DFT results

Calculations on the (111) facet of purple gold (AuAl2) (slab: large) with RPBE yield a H adsorption energy (RPBE) of -0.187 eV, an adsorption energy of CO calculated with the RPBE functional of -0.62 eV and a ΔE_H* − ΔE_CO* from RPBE of 0.43 eV.
Calculations on the (20-21) surface of YNi6Ge4 (P-6m2) with RPBE yield a H adsorption energy (RPBE) of -0.72 eV, an O adsorption energy (RPBE) of -0.69 eV and a RPBE adsorption energy of H relative to that of O of -0.02 eV.
Calculations on the CaNi4Sb2 (100) surface (I4/mcm) with RPBE yield a H adsorption energy (RPBE) of -0.30 eV, a S adsorption energy (RPBE) of -1.31 eV and a RPBE adsorption energy of H relative to that of S of 1.01 eV.
With RPBE, we obtain for the (11-23) surface of Hf3N (R-3c) a H adsorption energy (RPBE) of -1.189 eV.
With RPBE, we obtain for LaCu6 (P21/c) a H adsorption energy (RPBE) of -0.389 eV.
With RPBE, we obtain for the (111) surface of MgPtIn (F-43m) a H adsorption energy (RPBE) of -0.23 eV, an adsorption energy of OH calculated with the RPBE functional of -0.56 eV and a ΔE_H* − ΔE_OH* from RPBE of 0.33 eV.
Calculations on the Pd3S8 (10-11) surface (R-3) with RPBE yield a H adsorption energy (RPBE) of -0.23 eV, an O adsorption energy (RPBE) of 1.38 eV and a RPBE adsorption energy of H relative to that of O of -1.61 eV.
With RPBE, we obtain for the CdTe (110) surface (remark: relaxed again to a volume 9% larger than its try's) a H adsorption energy (RPBE) of 1.63 eV.
With RPBE, we obtain for the Mn3SiC (130) surface (Cmcm) a H adsorption energy (RPBE) of -0.53 eV, a N adsorption energy (RPBE) of -0.16 eV and a RPBE adsorption energy of H relative to that of N of -0.364 eV.
Calculations on the (001) surface of MnRuSb6 (C2/m) with RPBE yield a H adsorption energy (RPBE) of 0.24 eV, an adsorption energy of CO calculated with the RPBE functional of -0.89 eV and a ΔE_H* − ΔE_CO* from RPBE of 1.13 eV.
Calculations on the SnMoO2 (001) surface (C2/m) with RPBE yield a H adsorption energy (RPBE) of -0.66 eV, a Cl adsorption energy (RPBE) of -0.86 eV and a RPBE adsorption energy of H relative to that of Cl of 0.21 eV.
With RPBE, we obtain for the FeSn2 (110) surface (I4/mcm) a H adsorption energy (RPBE) of -0.20 eV, an adsorption energy of OH calculated with the RPBE functional of -0.14 eV and a ΔE_H* − ΔE_OH* from RPBE of -0.05 eV.
Calculations on the D03 Fe3Ga (110) surface (Fm-3m) with RPBE yield a H adsorption energy (RPBE) of -0.61 eV, an adsorption energy of CH3 calculated with the RPBE functional of 0.66 eV and a ΔE_H* − ΔE_CH3* from RPBE of -1.27 eV.
Calculations on the Mn3Zn5 (221) surface (Cmmm) with RPBE yield a H adsorption energy (RPBE) of -0.40 eV, an adsorption energy of OH calculated with the RPBE functional of -0.57 eV and a ΔE_H* − ΔE_OH* from RPBE of 0.17 eV.
Calculations on the Pd8ZnSb2 (010) surface (Immm) (slab: large) with RPBE yield a H adsorption energy (RPBE) of -0.38 eV, a S adsorption energy (RPBE) of -1.707 eV and a RPBE adsorption energy of H relative to that of S of 1.33 eV.
With RPBE, we obtain for the CsPd5As3 (001) surface (Cmcm) a H adsorption energy (RPBE) of -0.03 eV, an O adsorption energy (RPBE) of 0.58 eV and a RPBE adsorption energy of H relative to that of O of -0.61 eV.